DFT results

Q: What does HSE06 give for Sr2Bi2O7 in No. 74 ((010) plane strained biaxially by +1%)?
A: The maximum first-shell bond length around strontium is 2.937 Å and the out-of-plane strain ε⊥ for the (010) orientation is -0.857 %.

Q: What does PBEsol give for TiNbAl4 in No. 38?
A: The wavenumber of the lowest-lying optical phonon at the Brillouin zone centre (negative if imaginary) is 193.4 cm^-1, the EPC constant λ is 0.256 and the electron mean free path at 300 K is 10.01 nm.

Task: estimate the SOGGA result for Zr2AgAuZn2 in P-6m2.
Answer: C33 181.3 GPa, C44 37.73 GPa, Poisson's ratio (Voigt–Reuss–Hill average) 0.308, polycrystalline longitudinal elastic wave velocity vl 4.543 km/s, aggregate shear-wave velocity VS 2.394 km/s and elastic-constant Debye temperature TD 309.7 K

Task: estimate the r2SCAN+SOC result for ordered GaP0.4As0.2Sb0.4 in No. 119.
Answer: ΔEf -0.33 eV atom⁻¹

Task: estimate the r2SCAN+rVV10 result for CdMnSn in P4/nmm (remark: not the ground state).
Answer: lattice parameter a 4.338 Å, lattice parameter c 6.739 Å, mass per unit volume 7.491 g cm⁻³ and average nearest-neighbor distance 2.832 Å

Q: What does r²SCAN give for AuGeAs2 in No. 12 ((010) plane strained biaxially by +0.75%)?
A: The wavenumber of the lowest-lying optical phonon at the Brillouin zone centre (negative if imaginary) is 37.08 cm^-1.

Task: estimate the OFR2 result for BaPt2As in No. 122 (uniaxial [110] strain of -3%, laterally clamped) (remark: doubtful).
Answer: total energy per atom referenced to zero strain 7.575 meV atom⁻¹

Task: estimate the r²SCAN result for NaCdPTe4 in No. 82.
Answer: wavenumber of the lowest-lying optical phonon at the Brillouin zone centre (negative if imaginary) 15.56 cm^-1, average electronic part of the relative permittivity 6.091 and static refractive index n(0) averaged over directions 2.468

Q: What does rVV10 give for PbZnSSe in No. 186?
A: The wavenumber of the lowest-lying optical phonon at the Brillouin zone centre (negative if imaginary) is 16.73 cm^-1.

Task: estimate the HSE06 result for AlLa2Y in No. 119.
Answer: wavenumber of the lowest-lying optical phonon at the Brillouin zone centre (negative if imaginary) -64.32 cm^-1

Q: What does r²SCAN give for Ga2AlB2N5 in No. 160?
A: The directionally averaged hole effective mass (harmonic mean) is 0.698 m₀.

Task: estimate the PBEsol result for ZrTa3Ga2 in Fmm2.
Answer: V/N 17.2 A^3/atom